Computed values

At the transition-state theory on HSE06-D3(BJ)//r2SCAN+rVV10 with a CCSD(T) cluster correction level, the reaction O-H* + SiH3Cl → O-SiH3* + HCl (first ligand exchange) on (101) surface of α-cristobalite SiO$_{2}$ with 4.9 Q³ silanols per nm² (1.63 nm² supercell) (remark: r2SCAN+rVV10 missed its lab check on barriers) shows a log10 reaction rate (s⁻¹ per free site, from the gas, 1 Torr, 100 °C) of -6.1, a log10 reaction rate (s⁻¹ per free site, from the gas, 1 Torr, 200 °C) of -4.5, a log10 reaction rate (s⁻¹ per free site, from the gas, 1 Torr, 300 °C) of -3.5, a log10 reaction rate (s⁻¹ per free site, from the gas, 1 Torr, 400 °C) of -2.8, a log10(k$_{f}$/s⁻¹) at 100 °C starting from the adsorbed pre-reaction complex of -0.2 and a log10(k$_{f}$/s⁻¹) at 200 °C starting from the adsorbed pre-reaction complex of 2.3.

According to HSE06-D3(BJ) on r2SCAN+rVV10 geometries, a MgBr$_{2}$-on-HfSe$_{2}$ parallel bilayer in AbC CaB stacking (sites lettered from the bottom, anions in capitals) (registry given bottom first, anions in caps, strained to a shared lattice constant a) (remark: not checked against measurements; sensitive to the layer spacing, which this method didn't relax) has a total energy referenced to the AbC AbC stacking order of 92.45 meV per unit cell.

According to r²SCAN, an In atom (bonded to 5 O; 3.88 Å from the defect) at an O vacancy (charge 0; the missing O was bonded to 2 In and 1 Ga; nearest metals In at 1.4 Å, Ga at 1.8 Å, In at 2.9 Å, In at 3.3 Å and Zn at 3.5 Å) in amorphous indium gallium zinc oxide with an atomic ratio of In:Ga:Zn = 3:1:1 (remark: such values missed their lab check, which had only other elements; a learned potential made the glass; includes a lasting rearrangement of the glass) has a ¹¹⁵In C_Q of 306 MHz and an electric field gradient asymmetry parameter of 0.44.

According to HSE06 on r2SCAN geometries, an O atom (bonded to 2 In and 1 Zn; 3.90 Å from the defect) at an O vacancy (charge 0; the missing O was bonded to 4 In; nearest metals In at 1.8 Å, In at 1.9 Å, In at 1.9 Å, In at 3.6 Å and In at 3.7 Å) in amorphous indium gallium zinc oxide with an atomic ratio of In:Ga:Zn = 5:1:3 (remark: such values missed their lab check; a learned potential made the glass) has a ¹⁷O NMR quadrupolar coupling parameter C_Q of 4.13 MHz.

According to r²SCAN, phosphorus substituting for oxygen (P$_{\mathrm{O}}$) in ZnO (overall spin moment 1 μB when the defect charge is +6, 0 μB when it is +5) (remark: it has rearranged away from the named sites; the same atoms are lower as another defect; an unsure charge correction; one vibration describes it poorly; one charge would lose its carrier to a band; from an extrapolated curve; such barriers missed their lab check, and real ones can be far lower) has a Marcus barrier height for electron trapping at the defect with charge +6 of 0.47 eV and a Marcus hole-capture barrier, q = +5 of 0.88 eV.

According to ωB97M-V/SMD//B3LYP-D4, the fourth transition state in the aqueous cleavage of the Ge-O bond of Ge(OH)3-OSiH3 (a cluster model of SiGe's oxide) by water (4 further explicit waters, in pure water, associative path; at this point: Ge-O breaks) has a Wiberg bond index of the Ge–O bond to the leaving group of 0.17, a partial charge on the central Ge from IAO population analysis of 1.75 e and an IAO-derived partial atomic charge on the O being displaced of -0.88 e.

According to r²SCAN, a Zn atom (bonded to 4 O; 3.65 Å from the defect) at an O vacancy holding two H (charge +2; as one H on metal and a hydroxyl; the missing O was bonded to 1 In, 1 Ga and 1 Zn; nearest metals Ga at 2.1 Å, Zn at 2.2 Å, In at 2.7 Å, Ga at 2.8 Å and Zn at 3.1 Å) in amorphous indium gallium zinc oxide with an atomic ratio of In:Ga:Zn = 1:4:1 (remark: such values missed their lab check; a learned potential made the glass) has a ⁶⁷Zn quadrupole coupling C_Q (eQV_zz/h) of 22.1 MHz and an electric field gradient asymmetry parameter of 0.64.

According to r2SCAN + harmonic transition-state theory, carbon interstitial migration in Zr [P6$_{3}$/mmc] (highest-D direction, (001) in-plane, exposed to CH$_{4}$ and H$_{2}$ each at 1 bar, Henrian behavior and no compound precipitation assumed) (remark: this method missed its lab check on diffusivities; beyond the dilute limit, so only a formal value) has a common logarithm of the permeability coefficient in atoms per metre per second at 100 °C of 11.5, a common logarithm of the permeability coefficient in atoms per metre per second at 400 °C of 18.9 and a common logarithm of the permeability coefficient in atoms per metre per second at 800 °C of 22.6.

According to PBEsol with spin-orbit coupling, an SnS-type monolayer of SiS (relaxed from a polar start) (remark: not checked against measurements; another form is lower than the polar one) has a valence band edge E$_{v}$ at the zone centre relative to the vacuum above the top surface of -5.309 eV and an E$_{C}$ − E$_{vac}$,top at 0.80 of the Γ→Y path of -4.143 eV.

According to r2SCAN+rVV10, AlN:Si with compensating cation vacancies, layered hexagonal with the layers fixed flat, cation-site fractions 6.25% Si and 2.08% vacant (epitaxially strained to the (0001) plane of the wurtzite phase at 0% biaxial strain, single Al$_{44}$Si$_{3}$N$_{48}$ SQS) (remark: not checked against measurements) has a cell parameter a of 3.095 Å and a c of 4.422 Å.

At the B2GP-PLYP-D3(BJ)//ωB97X-D3(BJ) level, gaseous Ni(CO)4 (name: tetracarbonylnickel) (remark: this method's mean absolute error is over its lab check's limit; spin-contaminated; the ion is at best metastable) shows an adiabatic electron affinity (AEA) of -0.46 eV.

At the RPBE on r2SCAN geometries level, one impact of a neutral 50 eV Ar atom on bare Ge(100), with buckled dimers (p(2×2)) (incident along the normal, on a line that passes 0.78 Å from Ge 3.0 Å below the top and 1.28 Å from Ge 4.4 Å below the top, slab at 0 K, at the moment of the greatest force on the projectile) (remark: not checked against measurements; one trajectory, not a mean) shows an E$_{pot}$ relative to the resting slab plus the isolated projectile of 24.52 eV.

According to RPBE at r2SCAN's lattice, a hydrogen–nitrogen defect pair (H$_{\mathrm{i}}$–N$_{\mathrm{C}}$) in C [Fd-3m] (trigonal C_3v center, charge q = +1) has a H-N bond distance at the defect site of 1.089 Å.

According to RPBE on r2SCAN geometries, a knocked-on oxygen atom in InGaZnO$_{4}$ (layered Ga/Zn-ordered phase, b < a < c, coordinated to 1 Ga + 3 In, 182 atoms, T = 0 K, direction about 3° from [001] at 56° to the closest bond, passing 1.7 Å from the O atom 4.5 Å along the path, one run at 15.7 eV recoil) (remark: not checked against measurements; may be off, as a trajectory didn't conserve energy well) has a max. PE over trajectory frames (perfect lattice taken as zero) of 11.29 eV.

According to rev-vdW-DF2, the reaction Al(N(CH3)2)(iPr-amd)* → Al(N(CH3)2)* + iPr-amd* on Al/Cu-terminated θ-CuAl2(101) (iPr-amd: N,N'-diisopropylacetamidinate) (remark: this method missed its lab check; the saddle has no imaginary mode on a rigid slab; the surface itself rearranges; the barrier may be too low, as DFT didn't follow the whole path; DFT didn't follow the whole path) has a reaction barrier measured from the adsorbed reactant of 1.57 eV.

At the r²SCAN level, an extra Cr atom in amorphous Si3N4 (charge +2, mean over cells' lowest sites) (remark: a learned potential made the glass; the guest binds to a flaw of the glass in some cells) shows a Bader charge of Cr of 1.33 e and a N↑ − N↓ of 4 μB.